Q: What does r2SCAN+SOC give for ZrPd6Ga [P4/mmm]?
A: The density of states within about 0.4 eV of the Fermi level is 0.393 states/eV per atom.

Q: What does r²SCAN give for PtCu3Al [R3m]?
A: The density of states within about 0.4 eV of the Fermi level is 0.376 states/eV per atom.

Task: estimate the HSE06 result for Sn substituting for Al in SrPt3Al2 [P6/mmm] (1 in 12).
Answer: density of states within about 0.4 eV of the Fermi level 0.224 states/eV per atom

Task: estimate the HSE06 result for a neutral Cu vacancy (V_Cu) (site 1 of 2) in CuSr [Pnma] (supercell of 32 atoms).
Answer: density of states within about 0.4 eV of the Fermi level 0.491 states/eV per atom

Q: What does r²SCAN give for a Zn dopant on a Mn site (Zn_Mn) in MnCrV₂ [P4/mmm] (on 1 of 8 sublattice sites)?
A: The density of states within about 0.4 eV of the Fermi level is 0.683 states/eV per atom.

Q: What does PBEsol give for Ir₃CoMo₁₂ [Fm3̄]?
A: The density of states within about 0.4 eV of the Fermi level is 1.066 states/eV per atom, the spin polarisation near the Fermi level is -5.95 %, the largest spin moment on one atom is 1.141 μB and the energy of mixing from Mo3Ir and Mo3Co in the Pm-3n structure is 0.425 meV/atom.

Q: What does rev-vdW-DF2 give for TaW4Mo [P21/m]?
A: The density of states within about 0.4 eV of the Fermi level is 0.421 states/eV per atom.

Q: What does MS0 give for GaBa₂Te₄ [P2₁/m] (remark: doubtful)?
A: The density of states within about 0.4 eV of the Fermi level is 0.030 states/eV per atom.